Calculated properties

crystal, space group, theory, remark, result
CaFeO₂, I4₁/amd, r2SCAN+U, the magnetic order is undecided, max. atomic moment 3.40 μB; net magnetization 0.97 T; ferromagnetic stabilization energy relative to the lowest competing magnetic order 0.0 meV per magnetic atom
ordered K₀.₅Li₀.₅SrF₃, Cmc2₁, r²SCAN, -, ρ_calc 3.36 g/cm3; energy of cohesion 4.81 eV per atom
MgRh₂H₅, P4/mmm, r²SCAN, -, V/N 8.8 Å3/atom
BaCuF₄, R3̄, GGA-PBE, -, E_form -2.67 eV per atom
Lu₂ZnHfO₆, Pna2₁, r2SCANh, -, net magnetic moment μ 0.00 μB/atom
Sc₄Ga₁₃, Cmmm, r²SCAN, -, V/N 17.5 Å3/atom
ThRhSb, F4̄3m, GGA-PBE, -, E_form -1.04 eV per atom
Lu₃InSe₆, P2₁/m, r2SCAN+rVV10, -, ρ_calc 7.62 g/cm3; energy of cohesion 4.95 eV per atom
Fe₃Ni, Pm3̄m, r²SCAN, -, ρ_calc 8.08 g/cm3; E_hull (compound itself excluded from the hull) 27 meV atom⁻¹; energy of cohesion 4.70 eV per atom; density of states at the Fermi level 0.77 per eV per atom
double perovskite Ca₂InOsO₆, -, r²SCAN, -, max. atomic moment 1.38 μB; net magnetization 0.00 T; ferromagnetic stabilization energy relative to the lowest competing magnetic order -16 meV per magnetic atom
NiCo2O4, Imma, r²SCAN, -, V/N 9.2 Å3/atom
CaY₂Ir₆, I4₁/amd, GGA-PBE, -, ρ_calc 13.94 g/cm3; E_hull (compound itself excluded from the hull) -5 meV atom⁻¹; energy of cohesion 6.73 eV per atom; density of states at the Fermi level 0.85 per eV per atom
Tl₂PbSnF₆, R3, r2SCAN+rVV10, -, net magnetic moment μ 0.00 μB/atom
ThMgZn2, Fm-3m, r²SCAN, -, net magnetic moment μ 0.00 μB/atom
LuMnGa, P6̄2m, r²SCAN, -, ρ_calc 8.61 g/cm3; E_hull (compound itself excluded from the hull) -38 meV atom⁻¹; energy of cohesion 3.96 eV per atom; density of states at the Fermi level 0.49 per eV per atom
CaMo3N6, P63/mcm, HSE, -, calculated bandgap 0.00 eV
Fe₂MnSi, P4/mmm, r²SCAN, -, calculated bandgap 0.00 eV
CsP₂N₃F₂, P31m, r²SCAN, -, elastic shear modulus 32 GPa; Young's modulus 74 GPa
ordered Sr₀.₅Ca₀.₅Se, I4₁/amd, HSE, -, net magnetic moment μ 0.00 μB/atom
LiCaAuGe, F4̄3m, r²SCAN, -, E_form -0.45 eV per atom
KAgF₂, Fd3̄m, r²SCAN, -, E_form -2.02 eV per atom
K₂CoAs₂, Cmcm, r2SCAN+rVV10, -, ρ_calc 3.81 g/cm3; energy of cohesion 2.89 eV per atom; density of states at the Fermi level 0.277 per eV per atom
WFe₂Be, Fm3̄m, GGA-PBE, -, K_0 257 GPa
Cr2V3I12, C2/m, r2SCAN+rVV10, -, max. atomic moment 3.05 μB; net magnetization 0.31 T; ferromagnetic stabilization energy relative to the lowest competing magnetic order 2 meV per magnetic atom